Formula	Space group	System	Theory	Result
Sn5Te6	R-3m	(10-11) surface, ending in Te over Te, Sn and Sn and, on the other side, ending in Te over Te, Sn and Te	r2SCAN+rVV10	average surface formation energy 0.48 J m⁻²; mean direction-averaged surface stress (tensile positive) 0.5 N/m
TaCsB2O6(100) slab	Pmn21	top layer O, then O and B	r2SCAN	offset of occupied surface levels above the VB edge 0.93 eV; azimuthally averaged tensile surface stress -0.3 N/m
half-Heusler SnRhTa(110) slab	-	top layer SnRhTa, then SnRhTa, from the bulk band edges	HSE06	EA 3.44 eV
LaY7O12	C2/c	(110) surface, ending in YO2 over Y2O2, YO2 and O, from the bulk band edges	HSE06	EA 0.18 eV
anti-bixbyite magnesium arsenide	-	Se incorporated on the As sublattice, 24d site (0.27, 0, 0.25)	r2SCAN with HSE06 band edges	ε(+/0) − Ev 2.02 eV; donor ionization energy (+/0) 0.03 eV
AgCuZnSiTe4	I-4	(001) surface, ending in Ag (out of AgCu) over 2 Te, from the bulk band edges	HSE06	VBM depth below vacuum 4.68 eV
Sc3ZrSn2C2 (scandium zirconium tin carbide)	P3m1	(10-11) face, top layer Sn, then Sc and C	r2SCAN	electron work function 3.62 eV
NpGeBr6	C2/m	-	HSE06	calculated bandgap in the monolayer limit 2.06 eV
Ni2GeSi(100) slab	P21/m	top layer a half layer of Ni, then Si	r2SCAN	Ni surface-atom displacement along the outward normal, referenced to the slab center -0.22 Å
Cu3Cr4P6O24(010) slab	P-1	top layer O, then CrO2, from the bulk band edges	HSE06	EA 4.69 eV
Mg4CdS5 (magnesium cadmium sulfide)	I-4m2	Li incorporated on the Mg sublattice, 4e site (0, 0, 0.4)	r2SCAN with HSE06 band edges	acceptor ionization energy (0/-) 1.05 eV; Ec − ε(0/-) 2.69 eV
Li4O6(110) slab	Cc	top layer a half layer of Li, then LiO	r2SCAN	electron work function 4.33 eV